Simulation summary

| crystal | symmetry | method | remark | net spin moment [μ_B/atom] |
|---|---|---|---|---|
| Rb16PbTi15O40 | Cm | r2SCAN+U | - | 0.00 |
| monoclinic MgBe$_2$F$_6$ | No. 5 | hybrid DFT (HSE06) | - | 0.00 |
| AgCu2PtO4 | Pnnm | DFT (r2SCAN) | - | 0.00 |
| LiCuAl2 | Fm-3m | DFT (r2SCAN) | - | 0.00 |
| hexagonal Ta$_3$Pd$_2$S$_6$ | No. 194 | DFT (r2SCAN) | - | 0.00 |
| orthorhombic LaGaO$_3$ | - | r2SCAN+rVV10 | - | 0.00 |
| orthorhombic LiSi$_2$N$_3$ | No. 36 | DFT (r2SCAN) | - | 0.00 |
| InAlSb2 | I-42d | HSE06+D3 | - | 0.00 |
| cubic RuSi$_{64}$ | No. 215 | DFT (r2SCAN) | - | 0.00 |
| tetragonal Y$_4$RhPd$_{15}$ | No. 123 | DFT (r2SCAN) | the magnetic order is undecided | 0.03 |
| trigonal Ta$_8$Pt$_2$C$_7$ | No. 164 | DFT (PBEsol) | - | 0.00 |
| hexagonal RuB | No. 187 | DFT (r2SCAN) | - | 0.00 |
| orthorhombic KVO$_3$ | No. 57 | DFT (r2SCAN) | - | 0.00 |
| Na2Zn3Sn2S8 | P-4 | DFT (r2SCAN) | - | 0.00 |
| Zr20PbBiSb12N2 | P31m | DFT (r2SCAN) | - | 0.00 |
| monoclinic Ga$_2$Si$_5$O$_{13}$ | No. 15 | r2SCAN+rVV10 | - | 0.00 |
| Cs4Mo4(TeO4)(SO4)7 | P3 | r2SCAN+U | the magnetic order is undecided | 0.25 |
| Ag2Al2Se3S | C2 | r2SCANh | - | 0.00 |
| monoclinic Ta$_3$GaGe$_5$ | No. 5 | DFT (r2SCAN) | - | 0.00 |
| tetragonal ScTaAl$_2$ | No. 123 | DFT (r2SCAN) | the magnetic order is undecided | 0.00 |
| takedaite (Ca$_3$(BO$_3$)$_2$) | - | DFT (r2SCAN) | - | 0.00 |
| tetragonal SnGe$_4$Si$_3$ | No. 121 | r2SCAN+rVV10 | - | 0.00 |
| monoclinic Ca$_2$PbBiMn$_5$AlO$_{16}$ | No. 6 | r2SCAN+U+rVV10 | the magnetic order is undecided | 0.58 |
| tetragonal PtTiCl$_6$ | No. 98 | r2SCAN+U | - | 0.00 |
| rhombohedral Ta$_{14}$Te$_7$Se$_{19}$ | No. 146 | r2SCAN+rVV10 | - | 0.00 |
| orthorhombic MoS$_3$ | No. 40 | r2SCAN+rVV10 | - | 0.00 |
| Aurivillius-phase Bi$_2$W$_2$O$_9$ | No. 60 | DFT (r2SCAN) | - | 0.00 |
| Zr3Ge | P42/n | DFT (r2SCAN) | - | 0.00 |
| HfNi | Pmma | DFT (r2SCAN) | - | 0.00 |
| Li2Ca2Mg2Sn2Te7 | R-3m | DFT (r2SCAN) | - | 0.00 |
| trigonal RbRu$_2$O$_6$ | No. 162 | DFT (r2SCAN) | the magnetic order is undecided | 0.00 |
| trigonal BiIn$_2$Te$_3$ | No. 164 | r2SCAN+rVV10 | - | 0.00 |